Calculated properties

Formula; Space group; Functional; Result
Ba2Ge3MgPt4; P-4m2; r²SCAN; "R at λ = 450 nm 41 %; R at λ = 550 nm 52 %; R at λ = 633 nm 49 %; R at λ = 650 nm 51 %"
Ga3In2Zn2; C2/m; r²SCAN; elastic tensor component C46 0.4 GPa
CaLa2O2; I4/mmm; r2SCAN+rVV10; N(E_F) 0.51 per eV per atom
Ga5Pt4Y2; Fmmm; r²SCAN; "elastic tensor component C44 47.3 GPa; elastic tensor component C55 63.9 GPa; elastic tensor component C66 57.7 GPa"
OP2Sc6; P2_1/c; r²SCAN; "hyperbolic window width 0.00 eV; absorptive part ε_2 of the interband dielectric function averaged from 800 to 2500 nm 27"
T-gadolinium tantalate; -; r²SCAN; magnitude of m_s(Gd) with SOC 6.86 μB
SrCaSn(PO4)2; P21/m; r²SCAN; "shortest P–O bond length 1.52 Å; shortest Sn–O bond length 2.12 Å; shortest Ca–O bond length 2.32 Å; shortest Sr–O bond length 2.55 Å"
AgTiZr2; P4/mmm; r²SCAN; "4d-projected local density of states at the Fermi level per eV per zirconium atom 1.00; 3d-projected local density of states at the Fermi level per eV per titanium atom 0.58; 4d-projected local density of states at the Fermi level per eV per silver atom 0.032"
AlCr3Na4O8; R-3m; r2SCAN+U; electron band mass 1.80 m_e
MgNpO6Pt; P-31c; r²SCAN; "m_e* in the ab plane 3.9 m_e; electron effective mass along [001] 37 m_e"
Cs2LiNp3S8; P1; r2SCAN+rVV10; "cesium 5p occupation number per atom 6.0; band center ε_5p − E_VBM of occupied Cs states -8.07 eV; neptunium 6d occupation number per atom 2.4; neptunium 5f occupation number per atom 3.9; band center ε_5f − E_VBM of occupied Np states -0.89 eV; sulfur 3p occupation number per atom 4.6"
InPdPt2; I-4m2; r²SCAN; "elastic tensor component C11 248 GPa; elastic tensor component C12 153 GPa; elastic tensor component C13 179 GPa; elastic tensor component C33 238 GPa; elastic tensor component C44 79.7 GPa; elastic tensor component C66 55.5 GPa"